First-principles data

At the PET-OMat-S (machine-learned potential) level, Cr4GeC2As (P-6m2) shows a formation energy per atom of -0.11 eV atom⁻¹.